| compound | space group | system | method | ΔE$_{sub}$ [eV] |
|---|---|---|---|---|
| 3C-SiC | - | point defect $\mathrm{P_{Si}}$, 1 in 27 | SevenNet-l3i5 (machine-learned potential) | 0.68 |
| In$_2$GaSb$_3$ | P3m1, no. 156 | point defect $\mathrm{Cd_{In}}$ (site 2 of 2), 1 in 8 | DFT (PBEsol) | 0.38 |